Computed values

gaseous Hf(O)H2, name: dihydridooxohafnium / binary-encounter-Bethe (BEB) theory on G0W0 levels//ωB97X-D3(BJ) (remark: not checked against measurements) / total electron-impact ionization cross section at 100 eV 7.39 Å² / total electron-impact ionization cross section at 200 eV 5.89 Å² / total electron-impact ionization cross section at 500 eV 3.49 Å² / total electron-impact ionization cross section at 1000 eV 2.12 Å²
gaseous TaCl4(NHMe), name: tetrachloro(methylamido)tantalum / binary-encounter-Bethe (BEB) theory on G0W0 levels//ωB97X-D3(BJ) (remark: not checked against measurements) / total electron-impact ionization cross section at 100 eV 22.7 Å² / total electron-impact ionization cross section at 200 eV 17.6 Å² / total electron-impact ionization cross section at 500 eV 10.2 Å² / total electron-impact ionization cross section at 1000 eV 6.13 Å²
gaseous CrO2Cl, name: chlorodioxochromium / binary-encounter-Bethe (BEB) theory on G0W0 levels//ωB97X-D3(BJ) (remark: not checked against measurements) / total electron-impact ionization cross section at 100 eV 9.26 Å² / total electron-impact ionization cross section at 200 eV 7.91 Å² / total electron-impact ionization cross section at 500 eV 4.96 Å² / total electron-impact ionization cross section at 1000 eV 3.09 Å²
gaseous BH3(AsH3), name: (arsine)trihydridoboron / binary-encounter-Bethe (BEB) theory on G0W0 levels//ωB97X-D3(BJ) (remark: not checked against measurements) / total electron-impact ionization cross section at 100 eV 8.07 Å² / total electron-impact ionization cross section at 200 eV 5.98 Å² / total electron-impact ionization cross section at 500 eV 3.32 Å² / total electron-impact ionization cross section at 1000 eV 1.97 Å²